| compound | space group | system | functional | remark | result |
|---|---|---|---|---|---|
| Au₅Ni | C2/m, no. 12 | (100)-oriented surface, d_slab = 8.7 Å | DFT (r2SCAN) | - | N(E) within ~0.2 eV of EF 0.560 states/eV per atom |
| Al₃Cu₂Ta₃ | P3m1, no. 156 | - | r2SCAN+SOC | - | N(E) within ~0.2 eV of EF 0.379 states/eV per atom |
| Ca9In4 | I4/m | (101) surface, 9.8 Å film | DFT (LDA) | - | N(E) within ~0.2 eV of EF 0.750 states/eV per atom |
| AuFeSb₄ | P2/m, no. 10 | (110)-oriented surface, d_slab = 6.3 Å | WC | - | N(E) within ~0.2 eV of EF 0.461 states/eV per atom |
| Ni2Si | P-62m | - | DFT (r2SCAN) | - | N(E) within ~0.2 eV of EF 0.337 states/eV per atom |
| TaSnTiS₆ | Cm, no. 8 | - | HSE06+D3(BJ) | - | N(E) within ~0.2 eV of EF 0.207 states/eV per atom |
| SnHgYb | P6₃mc, no. 186 | (11-20)-oriented surface, d_slab = 7.2 Å | DFT (r2SCAN) | - | N(E) within ~0.2 eV of EF 0.297 states/eV per atom |
| NbTaHf₂Ge₂ | Immm, no. 71 | (001)-oriented surface, d_slab = 22.0 Å | r2SCAN+SOC | - | N(E) within ~0.2 eV of EF 0.513 states/eV per atom |
| IrRuCaSi₂ | I-4m2, no. 119 | (100)-oriented surface, d_slab = 8.2 Å | hybrid DFT (HSE06) | - | N(E) within ~0.2 eV of EF 0.385 states/eV per atom |
| AlAuNb | I4mm, no. 107 | (110)-oriented surface, d_slab = 8.4 Å | MS0 | - | N(E) within ~0.2 eV of EF 0.529 states/eV per atom |
| Bi₂AuPd₃Sb₆ | R-3, no. 148 | (0001)-oriented surface, d_slab = 11.1 Å | r2SCAN+SOC | - | N(E) within ~0.2 eV of EF 0.439 states/eV per atom |
| CrHf₂B₆ | P6/mmm, no. 191 | (10-10)-oriented surface, d_slab = 9.2 Å | DFT-PBEsol | doubtful | N(E) within ~0.2 eV of EF 0.325 states/eV per atom; maximum spin magnetic moment on a single atom 1.033 μ_B |
| Cu₂Sc₃ | P4/mmm, no. 123 | - | DFT (r2SCAN) | - | N(E) within ~0.2 eV of EF 0.951 states/eV per atom |
| copper disulphide | R-3m, no. 166 | (11-20)-oriented surface, d_slab = 12.7 Å | DFT-PBEsol | - | N(E) within ~0.2 eV of EF 0.453 states/eV per atom |
| SnZrScC | P-6m2, no. 187 | (11-20)-oriented surface, d_slab = 5.0 Å | HSE03 | - | N(E) within ~0.2 eV of EF 0.561 states/eV per atom |
| Sc5Ru4Au | P4/mmm | (101) surface, 9.4 Å film | hybrid DFT (HSE06) | - | N(E) within ~0.2 eV of EF 0.459 states/eV per atom |